First-principles data

At the DFT (PBEsol) level, the RbMoPO₅Cl(100) surface (P4/nmm, No. 129) (slab thickness = 12.9 Å) shows a magnetic moment per atom of 0.1 μB per atom. At the r2SCAN meta-GGA level, Ti6HfCN6 (R3m) shows a length of lattice vector a of 3.042 Å and a lattice constant c of 51.90 Å. At the DFT (PBEsol) level, Sb substituting for Nb in A15 Nb3Si (Pm-3n) (1 in 24) shows an electronic density of states near the Fermi level (within about 0.4 eV) of 0.830 states/eV per atom. According to DFT (PBEsol), the La₂Zr₂O₅Te₂(101) surface (I4/mmm, No. 139) (slab thickness = 4.1 Å) has an E_vac − E_CBM of 3.0 eV. According to DFT-LDA, a neutral sulfur vacancy (V_{S}) (site 5 of 6) in Hg₂Zn₅S₆Te (R3m, No. 160) (42-atom cell, chemical potentials of the pure elements) (remark: doubtful: it includes the strain energy of another functional's geometry) has an energy of formation of 4.4 eV. According to MS1, a cadmium-for-magnesium substitution (Cd_{Mg}) in BaMgPdZn (R3m, No. 160) (substitution level 1/8) has an electronic density of states near the Fermi level (within about 0.4 eV) of 0.530 states/eV per atom. According to r2SCAN meta-GGA, the FePdSb₄(010) surface (P2₁/c, No. 14) (slab thickness = 9.5 Å) (remark: doubtful: the cells may differ in a second way, such as a distortion that only some of them made, so their differences needn't come from the stated change) has a surface energy σ of 0.6 J/m². At the r2SCAN meta-GGA level, the InB₄Sb₅(100) surface (Imm2, No. 44) (slab thickness = 3.7 Å) shows a surface energy σ of 0.6 J/m². At the MACE-MPA-0+D3(BJ) (machine-learned potential) level, Au substituting for Ti in tetragonal SrTiO3 (I4/mcm) (1 in 8) shows a substitutional energy of 11.0 eV. According to HISS, the Pt₃Pd₂Zn₄(10-11) surface (P-3m1, No. 164) (slab thickness = 10.1 Å) has an electronic density of states near the Fermi level (within about 0.2 eV) of 0.240 states/eV per atom. At the DFT (PBEsol) level, Bi₅Se₈ (F-43m, No. 216) shows an E_form of -0.3 eV atom⁻¹. According to HSEsol, a (110) film of ZrPtZnIn (about 9 Å thick, with Sn for the outermost In) has a calculated bandgap of 0.0 eV. According to TASK, ordered KPbAs₀.₅Sb₀.₅ (P3m1, No. 156) has a calculated largest eigenvalue gap in the neighborhood of the Fermi level of 0.772 eV and a calculated gap between the highest occupied and lowest unoccupied levels of 0.772 eV. At the rev-vdW-DF2 level, the Pd₂P(110) surface (Cmc2₁, No. 36) (slab thickness = 7.9 Å) (remark: doubtful: the cells may differ in a second way, such as a distortion that only some of them made, so their differences needn't come from the stated change) shows a work function φ of 4.9 eV. At the PET-OMat-S (machine-learned potential) level, Sr3V2O5H2 (Immm) (remark: not the ground state) shows an arithmetic mean of the Voigt and Reuss shear moduli of 66.98 GPa, a modulus of elasticity (Hill average) of 167.6 GPa and a Poisson's ratio from the Hill-averaged bulk and shear moduli of 0.251. According to DFT (PBEsol), a neutral zinc vacancy (V_{Zn}) in Ir₂Zn₂B (P4/mbm, No. 127) (calculated in a cell of 40 atoms) has an electronic density of states near the Fermi level (within about 0.4 eV) of 0.337 states/eV per atom.